First-principles data

| formula | system | method | remark | result |
|---|---|---|---|---|
| BiScTe₃ | neutral Sc monovacancy (VSc) in a sheet, 35-atom host supercell | GGA-PBEsol | doubtful | work function 5.80 eV |
| ordered HfS₁.₅Te₀.₅ | neutral Te antisite on the S site (TeS) (site 3 of 3) in a sheet, 36-atom host supercell, chemical potentials taken from the elemental phases | r2SCAN meta-GGA | - | formation energy E_f 1.33 eV |